First-principles data

At the r2SCAN+rVV10 level, C<sub>10</sub>H<sub>9</sub>BrRu [P2<sub>1</sub>/m, no. 11] shows a ΔE(VB1–VB2) of 0.00 eV.
At the r2SCAN+rVV10 level, Au1 Br2 Cl2 Tl1 [C2/c, no. 15] shows a ΔE(VB1–VB2) of 0.00 eV.
According to r2SCAN+rVV10, Br6 Cs1 Ge1 Sc1 [P312, no. 149] has a ΔE(VB1–VB2) of 0.91 eV.
At the r²SCAN level, Pd1 S1 Sn1 [Pca2<sub>1</sub>, no. 29] shows a ΔE(VB1–VB2) of 0.00 eV.
According to r²SCAN, Ba1 Mg1 S3 Zn1 [Cmcm, no. 63] has a ΔE(VB1–VB2) of 0.06 eV.
According to r2SCAN+rVV10, K2 Tb1 Te4 Y1 [P2/m, no. 10] has a ΔE(VB1–VB2) of 0.00 eV.
According to r2SCAN+rVV10, C<sub>11</sub>H<sub>14</sub>BrNO<sub>3</sub> [P2<sub>1</sub>, no. 4] has a ΔE(VB1–VB2) of 0.00 eV.
According to r²SCAN, La2 O2 Se3 Sn1 [Pnma, no. 62] has a ΔE(VB1–VB2) of 0.00 eV.
According to r2SCAN+rVV10, C<sub>3</sub>H<sub>14</sub>AgClN<sub>6</sub>OS<sub>3</sub> [P-1, no. 2] has a ΔE(VB1–VB2) of 0.17 eV.
According to r2SCAN+rVV10, Ag1 Ba1 La1 S1 Te2 [Cmcm, no. 63] has a ΔE(VB1–VB2) of 0.00 eV.
According to r²SCAN, Ba2 Cu1 Mg2 P3 [P6<sub>3</sub>/mmc, no. 194] has a ΔE(VB1–VB2) of 0.00 eV.
At the r²SCAN level, Ag1 O4 Re1 [Pmn2<sub>1</sub>, no. 31] shows a ΔE(VB1–VB2) of 0.21 eV.
According to r²SCAN, F6 Pb1 Sr1 [Fm-3m, no. 225] has a ΔE(VB1–VB2) of 0.00 eV.
According to r²SCAN, H2 Nd2 S1 Se1 [P-3m1, no. 164] has a ΔE(VB1–VB2) of 0.24 eV.
At the r2SCAN+rVV10 level, Ge4 Se6 Si1 [Cc, no. 9] shows a ΔE(VB1–VB2) of 0.21 eV.
According to r2SCAN+rVV10, Ni1 S2 [R-3m, no. 166] has a ΔE(VB1–VB2) of 0.42 eV.